Simulation summary

Calculations on SnAl2I2Br4 (P1) with Hartree-Fock (remark: doubtful: it includes the strain energy of another functional's geometry) yield an energy of mixing ΔE_mix (reference states: Al2SnI6 and Al2SnBr6, both in space group R3) of -7.657 meV per atom.